According to DFT-r2SCAN, Zn$_{6}$TaZr (P4/mmm, tetragonal) has an interband ε2 (0.5 eV) of 35, an interband ε2 (0.75 eV) of 22, an interband ε2 (1 eV) of 22, an interband ε2 (1.25 eV) of 23, an interband ε2 (1.5 eV) of 19 and an interband ε2 (2 eV) of 11.

At the DFT-r2SCAN level, CaRu2Ga2B (P4/mmm) shows an interband ε2 (0.5 eV) of 14, an interband ε2 (0.75 eV) of 23, an interband ε2 (1 eV) of 26, an interband ε2 (1.25 eV) of 16, an interband ε2 (1.5 eV) of 12 and an interband ε2 (2 eV) of 13.